Ru2Ni (I4/mmm) was studied in r²SCAN, where its atomic volume equals 12.6 A^3/atom.